Simulation summary

Compound; Space group; System; Functional; Remark; Result
UNi2As2; Cmme; Zn substituting for Ni (5-fold site), 1 in 12; DFT (PBEsol); -; "D(E) averaged from about 0.4 eV below to about 0.4 eV above E_F 1.459 states/eV per atom; spin polarization near E_F 68.63 %; net spin magnetization integrated over the cell 13.3 Bohr magnetons; largest on-site spin moment 2.154 Bohr magnetons"
Nb2Mn3Pd; P63/mmc; Li substituting for Pd, 1 in 6; DFT (PBEsol); doubtful: the average over energy may be far from the value at the Fermi level itself, and can even change the other way; D(E) averaged from about 0.4 eV below to about 0.4 eV above E_F 0.978 states/eV per atom
Al₄Ca₂Pd₃Pt; P4̄m2; neutral palladium antisite on the platinum site, 40 atoms/cell; DFT-LDA; -; D(E) averaged from about 0.4 eV below to about 0.4 eV above E_F 0.496 states/eV per atom
PrCo2Si2; I4/mmm; -; DFT (PBEsol); -; "D(E) averaged from about 0.4 eV below to about 0.4 eV above E_F 1.801 states/eV per atom; spin polarization near E_F 56.93 %; largest on-site spin moment 1.823 Bohr magnetons"
MgRhY; Pnma; -; DFT-LDA; -; D(E) averaged from about 0.4 eV below to about 0.4 eV above E_F 0.528 states/eV per atom
Mg3Y3Rh2Zn; P31m; neutral O interstitial, 27-atom cell; GAM; -; D(E) averaged from about 0.4 eV below to about 0.4 eV above E_F 0.618 states/eV per atom
Ca5Zn2Al; Fmmm; neutral Al-on-Zn antisite, 32-atom cell; r2SCAN meta-GGA; -; D(E) averaged from about 0.4 eV below to about 0.4 eV above E_F 0.774 states/eV per atom
Ge₂Ru₂Sc; I4/mmm; gallium-for-germanium substitution, x_Ga = 25%; DFT-LDA; -; D(E) averaged from about 0.4 eV below to about 0.4 eV above E_F 0.565 states/eV per atom
CoSb₃Zr₅; P6₃/mcm; copper-for-cobalt substitution, substitution level 1/4; r2SCAN meta-GGA; -; D(E) averaged from about 0.4 eV below to about 0.4 eV above E_F 0.635 states/eV per atom
Nb2FeGa3; P63/mmc; Mn substituting for Fe, 1 in 6; r2SCAN meta-GGA; -; "D(E) averaged from about 0.4 eV below to about 0.4 eV above E_F 0.453 states/eV per atom; spin polarization near E_F -25.93 %; net spin magnetization integrated over the cell 13.86 Bohr magnetons; largest on-site spin moment 2.860 Bohr magnetons"
PbSnS2; P3m1; neutral H interstitial, 36-atom cell; HSE06 hybrid DFT; -; D(E) averaged from about 0.4 eV below to about 0.4 eV above E_F 0.161 states/eV per atom
Hf₃InN; Cmcm; neutral indium vacancy, 30 atoms/cell; HSE06 hybrid DFT; -; D(E) averaged from about 0.4 eV below to about 0.4 eV above E_F 0.414 states/eV per atom
Cu₃P₂Y; P3̄m1; zinc-for-copper substitution (7-fold site), x_Zn = 3.7%; HSE06 hybrid DFT; -; D(E) averaged from about 0.4 eV below to about 0.4 eV above E_F 0.095 states/eV per atom
InPdSr; Pnma; platinum-for-palladium substitution, substitution level 1/8; DFT (PBEsol); -; D(E) averaged from about 0.4 eV below to about 0.4 eV above E_F 0.521 states/eV per atom
In₃La₃Zn₈; C2/m; lead-for-indium substitution (8-fold site), substitution level 1/6; HSE06 hybrid DFT; -; D(E) averaged from about 0.4 eV below to about 0.4 eV above E_F 0.415 states/eV per atom
Pt₃Se₈Sn; P3̄m1; niobium-for-platinum substitution (site 1 of 2), substitution level 1/9; HSE06+D3(BJ); -; D(E) averaged from about 0.4 eV below to about 0.4 eV above E_F 0.142 states/eV per atom